First-principles data

## B2Cl3I3 (P-6), P = 1.5 GPa
HSE06+D3 results
volumetric strain: -20.64 %

## r-BN, P = 4.5 GPa
r2SCAN+rVV10 results
volumetric strain: -7.746 %

## tungstenite (WS2) (P6_3/mmc), P = 6 GPa
r2SCAN+D3(BJ) results
volumetric strain: -8.068 %

## Ar (Pm-3n), P = 1.5 GPa
HSE06+D3 results
remark: doubtful: two programs disagree under rVV10
volumetric strain: -27.02 %